Benchmark for N (R-3c)

Bulk modulus. Measurements give 2.98 GPa (hexagonal ε, high-pressure phase, extrapolated to zero pressure, diamond anvil XRD). Calculations give 3.2 GPa with r²SCAN+rVV10.